## GaN (space group P63mc) doped with 1.2×10²¹ cm⁻³ Zr (2.78% of the Ga sublattice), periodic array of neutral dopants, at the undoped r2SCAN lattice, no spin-orbit coupling
LAK on r2SCAN geometries results
remark: not checked against measurements
mean energy of the lowest Zr d level in the conduction band above the valence band edge: 4.30 eV
onset of the lowest Zr d-derived states in the conduction band above the valence band maximum: 4.20 eV
upper edge of the lowest Zr d-derived band in the conduction band, above the VBM: 4.40 eV
fractional occupation of the lowest Zr d level in the CB: 0.0 %
Zr-projected weight of the lowest Zr d state in the conduction band: 70 %